{"compound": "Si–Si(O)(O) dimer terminated by H (left) and NH2 (right)", "method": "DFT-PBE", "combined strain and steric hindrance energy [eV per dimer]": 0.63, "ionization potential (IP) [eV]": 3.94}